Crystal & Symmetry & Functional & Remark & Result \\
\hline
CrAg$_{2}$F$_{6}$ & P$\bar{3}$m1, no. 164 & DFT (r2SCAN) & - & net magnetization 0.22 μ_B/atom \\
PdNi$_{2}$ & P$\bar{3}$m1, no. 164 & DFT (PBEsol) & doubtful & cell volume per atom 12.0 Å³/atom \\